DFT (r2SCAN) predicts that an In atom (with a share of the trapped electrons; neighbours O at 2.10, 2.18, 2.34 and 2.35 Å; nearest metal In at 3.03 Å; 3.65 Å from the defect) at interstitial H (charge -1; as a hydroxyl; nearest metals Ga at 2.4 Å, In at 2.8 Å, In at 2.8 Å, Ga at 2.9 Å and Zn at 2.9 Å) in InGaZnO4 (amorphous, low density, 5.53 g/cm³) (remark: not checked against measurements; a learned potential made the glass; it may ionize in a larger cell; metals trap two of the electrons, and in HSE06 such forms are almost never as stable as charge +1; includes a lasting rearrangement of the glass; without the cell's charged background, about 0.2 eV higher per unit of positive charge; with the core hole its sign may differ) has an initial-state contribution to the In 1s binding energy shift from the average over In atoms in the defect-free film of 0.34 eV and a defect-induced initial-state shift in the In 1s binding energy of the same atom of 0.20 eV.